First-principles data

Crystal & Space group & observed & Theory & Result \\
\hline
BiMg2VO6 & Cmcm, orthorhombic & density = 5.093 g/cm³ (single crystal, calculated from X-ray cell, single-crystal X-ray diffraction) & r²SCAN & theoretical density 5.07 g/cm³; energy above the convex hull of competing phases 6 meV per atom; cohesive energy per atom 5.22 eV atom⁻¹ \\
calcite-type iron borate & - & - & r2SCAN+U & mean Li half-cell voltage on discharge to 1.5 V 2.14 V; capacity for lithium uptake on discharge to 1.5 V 701 mAh/g; volume change on Li uptake down to 1.5 V 60 %; proportion of total capacity available from complete Fe reduction 100 % \\
Li2CdO2 & Fdd2, orthorhombic & - & HSE06 & heat of formation -1.50 eV atom⁻¹ \\
Gd3LuAs4 & Pm-3m & - & r²SCAN & heat of formation -1.72 eV atom⁻¹ \\
Ge2Te3 & R3, rhombohedral & - & HSE06 & calculated energy band gap 2.23 eV \\
BaSe2 & C2/c & density = 4.94 g/cm³ (ThC2 type, X-ray diffraction) & r2SCAN+rVV10 & theoretical density 4.96 g/cm³; cohesive energy per atom 4.18 eV atom⁻¹ \\
Cs3Li2F5 & Amm2, orthorhombic & - & r²SCAN & volume per atom 20.9 Å³/atom \\
CaSe & P63/mmc & - & HSE06, on r2SCAN's cells & HSE06 bandgap deformation potential dE_g/dlnV 1.86 eV; rate of change of the HSE06 band gap with pressure -36.2 meV per GPa \\